When the gas-phase reaction (CH3)2NNH2 → CH3NNH2 + CH3 is calculated with a collision-limit estimate on r²SCAN-D4//PBE0-D3(BJ) with Lindemann falloff (remark: not checked against measurements), the upper-limit log10 k (k in s⁻¹) at 300 °C with 100 Pa of N2 as bath gas is -3.0.
When the gas-phase reaction SiBr3Cl → SiBr3 + Cl is calculated with a collision-limit estimate on PBE0-D3(BJ) with Lindemann falloff (remark: not checked against measurements), the upper-limit log10 k (k in s⁻¹) at 300 °C with 100 Pa of N2 as bath gas is -22.1.
When the gas-phase reaction Al(CH2CHCH2)(CH3)2 → AlH(CH3)2 + CH2CCH2 is calculated with transition-state theory on PBE0-D3(BJ) with Lindemann falloff (remark: the same calculation in ωB97M-V missed its lab check on main-group rates; the saddle lies below the separated products; a bond opens before this saddle, over an unknown barrier), the upper-limit log10 k (k in s⁻¹) at 300 °C with 100 Pa of N2 as bath gas is -3.8.
We ran a collision-limit estimate on ωB97M(2)//PBE0-D3(BJ) with Lindemann falloff on the gas-phase reaction Ti(CH3)2Cp2 → Ti(CH3)2Cp + Cp (remark: not checked against measurements) and found that its upper-limit log10 k (k in s⁻¹) at 300 °C with 100 Pa of N2 as bath gas is -9.2.
When the gas-phase reaction Co(Me-amd)2 → Co(Me-amd)(CH3) + CH3NCNCH3 (Me-amd: N,N'-dimethylacetamidinate) is calculated with transition-state theory on ωB97M(2)//PBE0-D3(BJ) with Lindemann falloff (remark: the same calculation in ωB97M-V missed its lab check on main-group rates; the saddle lies below the separated products; a ground state's spin is unsure; a bond opens before this saddle, over an unknown barrier), the upper-limit log10 k (k in s⁻¹) at 300 °C with 100 Pa of N2 as bath gas is -7.9.
When the gas-phase reaction Si2Cl6 → 2 SiCl3 is calculated with a collision-limit estimate on r²SCAN-D4//PBE0-D3(BJ) with Lindemann falloff (remark: not checked against measurements), the upper-limit log10 k (k in s⁻¹) at 300 °C with 100 Pa of N2 as bath gas is -6.7.
When the gas-phase reaction SiH3OCH(CH3)2 → SiH3OCHCH3 + CH3 is calculated with a collision-limit estimate on CCSD(T)//PBE0-D3(BJ) with Lindemann falloff (remark: not checked against measurements), the upper-limit log10 k (k in s⁻¹) at 300 °C with 100 Pa of N2 as bath gas is -13.7.
We ran a collision-limit estimate on ωB97M-V//PBE0-D3(BJ) with Lindemann falloff on the gas-phase reaction CH3CH(CH3)NHCCH → CH3CHCH3 + CHCNH (remark: not checked against measurements) and found that its upper-limit log10 k (k in s⁻¹) at 300 °C with 100 Pa of N2 as bath gas is -6.0.
When the gas-phase reaction AlH2(MeCp) → AlH + MeCpH (MeCpH: 1-methylcyclopentadiene) is calculated with transition-state theory on CCSD(T)//PBE0-D3(BJ) with Lindemann falloff (remark: the same calculation in ωB97M-V missed its lab check on main-group rates; a bond opens before this saddle, over an unknown barrier), the upper-limit log10 k (k in s⁻¹) at 300 °C with 100 Pa of N2 as bath gas is -6.6.
When the gas-phase reaction CH3CH(CH3)CH3 → CH3C(CH3)CH3 + H is calculated with a collision-limit estimate on CCSD(T)//PBE0-D3(BJ) with Lindemann falloff (remark: not checked against measurements), the upper-limit log10 k (k in s⁻¹) at 300 °C with 100 Pa of N2 as bath gas is -19.2.
When the gas-phase reaction Ir(EtCp)(chd) → Ir(chd) + EtCp (chd: 1,3-cyclohexadiene) is calculated with a collision-limit estimate on CCSD(T)//PBE0-D3(BJ) with Lindemann falloff (remark: not checked against measurements), the upper-limit log10 k (k in s⁻¹) at 300 °C with 100 Pa of N2 as bath gas is -26.8.
We ran transition-state theory on ωB97M-V//PBE0-D3(BJ) with Lindemann falloff on the gas-phase reaction BH2N(C(CH3)(NCH3))(CH3) → CH3NC(CH3)NCH2 + BH3 (remark: this method missed its lab check on main-group rates; the saddle lies below the separated products) and found that its upper-limit log10 k (k in s⁻¹) at 300 °C with 100 Pa of N2 as bath gas is -6.2.
When the gas-phase reaction CH3OH → CH2OH + H is calculated with a collision-limit estimate on ωB97M(2)//PBE0-D3(BJ) with Lindemann falloff (remark: not checked against measurements), the upper-limit log10 k (k in s⁻¹) at 300 °C with 100 Pa of N2 as bath gas is -21.7.
We ran a collision-limit estimate on ωB97M(2)//PBE0-D3(BJ) with Lindemann falloff on the gas-phase reaction SiI3CH3 → SiI2CH3 + I (remark: not checked against measurements) and found that its upper-limit log10 k (k in s⁻¹) at 300 °C with 100 Pa of N2 as bath gas is -9.8.
We ran a collision-limit estimate on r²SCAN-D4//PBE0-D3(BJ) with Lindemann falloff on the gas-phase reaction Zr(CH3O)(MeCp)2(CH3) → Zr(CH3O)(MeCp)2 + CH3 (remark: not checked against measurements) and found that its upper-limit log10 k (k in s⁻¹) at 300 °C with 100 Pa of N2 as bath gas is -1.6.
We ran a collision-limit estimate on ωB97M(2)//PBE0-D3(BJ) with Lindemann falloff on the gas-phase reaction Al(C2H5)2(acac) → Al(C2H5)(acac) + C2H5 (acac: acetylacetonate) (remark: not checked against measurements) and found that its upper-limit log10 k (k in s⁻¹) at 300 °C with 100 Pa of N2 as bath gas is -8.5.
We ran a collision-limit estimate on ωB97M(2)//PBE0-D3(BJ) with Lindemann falloff on the gas-phase reaction CH2NH → CHNH + H (remark: not checked against measurements) and found that its upper-limit log10 k (k in s⁻¹) at 300 °C with 100 Pa of N2 as bath gas is -23.3.
We ran transition-state theory on ωB97M-V//PBE0-D3(BJ) with Lindemann falloff on the gas-phase reaction Nb((CH3)3CN)(N(CH3)2)3 → Nb((CH3)3CN)(CH3NCH2)(N(CH3)2) + HN(CH3)2 (remark: this method missed its lab check on main-group rates; the saddle lies below the separated products) and found that its upper-limit log10 k (k in s⁻¹) at 300 °C with 100 Pa of N2 as bath gas is -1.9.
When the gas-phase reaction Ni(CH2CHCH2)Cp → Ni + cyclo[CH(CH2CHCH2)CHCHCHCH] is calculated with transition-state theory on PBE0-D3(BJ) with Lindemann falloff (remark: the same calculation in ωB97M-V missed its lab check on main-group rates; the saddle lies below the separated products; a ground state's spin is unsure; the products need a change of spin), the upper-limit log10 k (k in s⁻¹) at 300 °C with 100 Pa of N2 as bath gas is -11.8.
We ran a collision-limit estimate on r²SCAN-D4//PBE0-D3(BJ) with Lindemann falloff on the gas-phase reaction cyclo[CH(CH3)CH2CH2CH2CH2] → cyclo[C(CH3)CH2CH2CH2CH2] + H (remark: not checked against measurements) and found that its upper-limit log10 k (k in s⁻¹) at 300 °C with 100 Pa of N2 as bath gas is -15.7.
We ran a collision-limit estimate on PBE0-D3(BJ) with Lindemann falloff on the gas-phase reaction IrCp(CO)2 → IrCp(CO) + CO (remark: not checked against measurements; a ground state's spin is unsure; the products need a change of spin) and found that its upper-limit log10 k (k in s⁻¹) at 300 °C with 100 Pa of N2 as bath gas is -8.5.
When the gas-phase reaction cyclo[C(CH(CH3)2)CH2CH2C(CH3)CHCH] → cyclo[C(CH(CH3)2)CHCH2C(CH3)CHCH] + H is calculated with a collision-limit estimate on CCSD(T)//PBE0-D3(BJ) with Lindemann falloff (remark: not checked against measurements), the upper-limit log10 k (k in s⁻¹) at 300 °C with 100 Pa of N2 as bath gas is -12.4.
When the gas-phase reaction Al(MeCp)Cl2 → AlHCl2 + cyclo[C(CH2)CHCHCHCH] is calculated with transition-state theory on r²SCAN-D4//PBE0-D3(BJ) with Lindemann falloff (remark: the same calculation in ωB97M-V missed its lab check on main-group rates; the saddle lies below the separated products; a bond opens before this saddle, over an unknown barrier), the upper-limit log10 k (k in s⁻¹) at 300 °C with 100 Pa of N2 as bath gas is -4.7.
We ran a collision-limit estimate on ωB97M(2)//PBE0-D3(BJ) with Lindemann falloff on the gas-phase reaction AlHBr2 → AlHBr + Br (remark: not checked against measurements) and found that its upper-limit log10 k (k in s⁻¹) at 300 °C with 100 Pa of N2 as bath gas is -25.3.